Calculated properties

crystal & space group & functional & hyperbolic bandwidth [eV] & avg. Im ε$_{inter}$ for λ from 800 to 2500 nm \\
\hline
Al$_{13}$Mg$_3$ & Amm2, #38 & r2SCAN & 0.00 & 60 \\
Cu$_3$Y$_5$ & P4/mmm, #123 & r2SCAN & 0.00 & 36 \\
Sn$_3$Mg$_4$ & Immm, #71 & r2SCAN & 0.00 & 42 \\
AgInGa4 & C2/m & r2SCAN & 0.00 & 102 \\
AlNi$_7$Ge$_2$ & I4/mmm, #139 & r2SCAN & 0.00 & 53 \\
TaScBiO$_6$ & P4$_2$nm, #102 & r2SCAN & 0.25 & 1.7 \\
Ga$_3$Cu$_7$Ca$_2$ & P2/m, #10 & r2SCAN & 0.00 & 34 \\
Ga$_3$Ag$_2$Sc$_2$ & Cmcm, #63 & r2SCAN & 0.00 & 34 \\
Ag$_4$YSr$_3$ & P4/mmm, #123 & r2SCAN & 0.00 & 14 \\
GaZnNi & Amm2, #38 & r2SCAN & 0.00 & 16 \\
Ga$_4$Ir$_3$Ca & P4/mmm, #123 & r2SCAN & 0.00 & 40 \\
InAuPt$_2$ & P4/mmm, #123 & r2SCAN & 0.00 & 45 \\
Mg6Pt5Cu & P2/m & r2SCAN & 0.00 & 34 \\
CaAuIn4 & Cmcm & r2SCAN & 0.00 & 57 \\
Ga$_2$ZnMg$_4$ & R$\bar{3}$m, #166 & r2SCAN & 0.00 & 24 \\
Sr2MgPt3As4 & P-4m2 & r2SCAN & 0.00 & 27 \\